Computed values

r2SCAN+rVV10 run on CsReH2Cl8 in P-1, No. 2 finished: Neel temperature = 20 K, mean-field critical temperature = 71 K, ΘCW = 61 K, magnon energy bandwidth = 36 meV, maximum magnon velocity = 4.3 km s⁻¹, minimum spin-wave velocity = 0.31 km s⁻¹